Computed values

formula	space group	system	theory	result
InLiSi₂N₄	Pc, #7	-	HSE	E_f -0.91 eV/atom
W₂S₅	R3m, #160	-	r2SCAN+rVV10	theoretical energy band gap 1.05 eV
Ga₂AgAs	C2, #5	-	r2SCAN+rVV10	calculated density 6.69 g/cc; ΔE vs. competing phases 43 meV per atom; cohesive energy per atom 3.26 eV/atom; density of states at the Fermi energy 0.16 per eV per atom
Mn₅GeB₂	I4/mcm, #140	(1 0 3) face	r²SCAN	surface formation energy 1.94 J/m²
ruthenium trioxide (RuO₃)	R3̄c, #167	-	r2SCAN+rVV10	cell volume per atom 10.7 Å³/atom
W₄Co₄Tl₅Na₂KO₂₀	P1, #1	-	r2SCAN+U	magnetic moment 0.00 μ_B/atom
BeSnP2	I-42d	-	r²SCAN	calculated density 3.96 g/cc; ΔE vs. competing phases 5 meV per atom; cohesive energy per atom 3.75 eV/atom
BeB₂O₄	I4cm, #108	-	r²SCAN	calculated density 1.79 g/cc; ΔE vs. competing phases 57 meV per atom; cohesive energy per atom 6.58 eV/atom